Computed values

crystal, symmetry, theory, polycrystalline shear modulus in the Voigt-Reuss-Hill approximation [GPa], aggregate Young's modulus Y (VRH) [GPa], elastic stiffness constant C11 [GPa], elastic stiffness constant C12 [GPa], elastic stiffness constant C13 [GPa], elastic stiffness constant C33 [GPa]
rhombohedral ordered Ge1.5Sn1.5N4, R3, PET-OMAD-S (machine-learned potential), 51.87, 137.1, 204.7, 81.37, 77.60, 277.6